nickel monoaluminide (NiAl) (Pm-3m), vacancy-assisted Sc migration, on Al's site, paired with a vacancy of Al | RPBE on r2SCAN geometries (remark: not checked against measurements; in the lowest pair an atom of Ni has filled the Al vacancy and left its own site empty) | binding energy of the solute–vacancy pair (positive values mean binding): 0.31 eV
ZrN (Fm-3m), Os migration by the vacancy mechanism, on N's site, paired with a vacancy of N | r²SCAN (remark: not checked against measurements) | binding energy of the solute–vacancy pair (positive values mean binding): 0.06 eV
RuAl (Pm-3m), Cr migration by the vacancy mechanism, on Ru's site, paired with a vacancy of Ru | r²SCAN (remark: not checked against measurements) | binding energy of the solute–vacancy pair (positive values mean binding): 0.05 eV
tungsten monocarbide (WC) (P-6m2), vacancy-assisted Fe migration, on W's site, paired with a vacancy of W | RPBE on r2SCAN geometries (remark: not checked against measurements) | binding energy of the solute–vacancy pair (positive values mean binding): 0.06 eV